## KAl6O2N5 (P-4m2, tetragonal)
r2SCAN+rVV10 results
density: 3.24 g/cm3
signed distance to the hull of all other phases (positive above): 68 meV atom⁻¹
cohesive energy E_c: 5.74 eV per atom

## NaCo4Be2As2 (P4/mmm, tetragonal)
r2SCAN results
density: 6.15 g/cm3
signed distance to the hull of all other phases (positive above): 110 meV atom⁻¹
cohesive energy E_c: 3.86 eV per atom
Fermi-level density of states: 0.66 per eV per atom

## Ba6Sn5O16 (I4/mmm)
r2SCAN results
density: 7.00 g/cm3
signed distance to the hull of all other phases (positive above): 0 meV atom⁻¹
cohesive energy E_c: 5.24 eV per atom

## GdRh3 (R-3m, rhombohedral)
r2SCAN results
density: 11.20 g/cm3
signed distance to the hull of all other phases (positive above): 5 meV atom⁻¹
cohesive energy E_c: 5.64 eV per atom
Fermi-level density of states: 0.92 per eV per atom

## Th3Mn (Cmcm)
r2SCAN results
density: 10.94 g/cm3
signed distance to the hull of all other phases (positive above): 103 meV atom⁻¹
cohesive energy E_c: 5.17 eV per atom
Fermi-level density of states: 1.27 per eV per atom

## CsSc3In2Se6 (P-1, triclinic)
r2SCAN results
density: 4.59 g/cm3
signed distance to the hull of all other phases (positive above): 32 meV atom⁻¹
cohesive energy E_c: 4.28 eV per atom

## Hf5InB8Bi (P3m1, trigonal)
r2SCAN results
density: 11.13 g/cm3
cohesive energy E_c: 6.59 eV per atom
Fermi-level density of states: 0.112 per eV per atom

## Rb2CaO2 (I-42d)
r2SCAN results
density: 3.90 g/cm3
signed distance to the hull of all other phases (positive above): 102 meV atom⁻¹
cohesive energy E_c: 3.67 eV per atom

## Ba2NdFeO6 (Fm-3m, cubic)
r2SCAN+U results
density: 6.51 g/cm3
signed distance to the hull of all other phases (positive above): 32 meV atom⁻¹

## CoGe2As4 (P-3m1, trigonal)
r2SCAN results
density: 5.67 g/cm3
signed distance to the hull of all other phases (positive above): 148 meV atom⁻¹
cohesive energy E_c: 3.44 eV per atom
Fermi-level density of states: 0.22 per eV per atom

## Nb3MoCo2Ni2Si4 (Pm, monoclinic)
r2SCAN results
density: 7.61 g/cm3
signed distance to the hull of all other phases (positive above): 11 meV atom⁻¹
cohesive energy E_c: 5.85 eV per atom
Fermi-level density of states: 0.45 per eV per atom

## W4CoSi2 (Cmmm, orthorhombic)
r2SCAN results
density: 14.81 g/cm3
signed distance to the hull of all other phases (positive above): 130 meV atom⁻¹
cohesive energy E_c: 6.67 eV per atom
Fermi-level density of states: 0.55 per eV per atom